Simulation summary

| Crystal | Case | Method | CQ(⁶⁹Ga) [MHz] | Voronoi spin population of the atom [electrons] |
|---|---|---|---|---|
| GaN | Ca atom occupying a Ga lattice site, charge +1, spin 1, about Cs symmetry, nucleus: Ga with 4 N at 1.93 to 1.95 Å, 3.4 Å from the atom with the most spin, mean of 2 alike | DD-PBE0 on HSE06 geometries | -4.12 | -0.002 |